{"compound": "a-Si3N4 slab terminated by NH2 (4.3 nm⁻²) and NH (4.3 nm⁻²)", "system": "reaction N-H* + AsH3 → N-AsH2* + H2, 1.16 nm² of surface per supercell", "method": "r²SCAN+rVV10", "remark": "this method missed its lab check on barriers; its edge-sharing tetrahedra may be unusually reactive; one patch of a glass that a learned potential made; the saddle covers only part of the step; the slab has a lower form", "activation barrier (from the adsorbed state) [eV]": 2.36, "transition-state energy (relative to the separated reactants) [eV]": 1.96}
{"compound": "gaseous BCl2(acac)", "system": "name: (acetylacetonato)dichloroborane", "method": "PBE0-D3(BJ)//ωB97X-D3(BJ)", "remark": "not checked against measurements", "vertical ionization energy [eV]": 9.54, "adiabatic ionization energy [eV]": 9.05, "vertical electron affinity [eV]": 1.02, "adiabatic electron affinity [eV]": 1.42, "anion vertical detachment energy [eV]": 1.77}
{"compound": "gas-phase dissociation C5Me5⁺ → C9H12⁺ (SMILES CC1=C(C)C(C)=C(C)[C]1) + CH3", "system": "parent molecule: pentamethylcyclopentadienyl radical", "method": "ωB97M-V//ωB97X-D3(BJ)", "remark": "not checked against measurements; a ground state's spin is unsure", "dissociation energy at 0 K [eV]": 4.88}
{"compound": "gas-phase reaction MgCl(OtBu) → MgCl + OtBu", "method": "CCSD(T)//PBE0-D3(BJ)", "remark": "not checked against measurements", "bond dissociation enthalpy at 298 K [kJ/mol]": 410.3}